DFT results

CaHOF [#160], +1.6% biaxial strain in the (0001) plane, other dimensions held by HSE => frequency of the lowest Γ-point optical mode (negative values denote imaginary frequencies) 223.3 cm⁻¹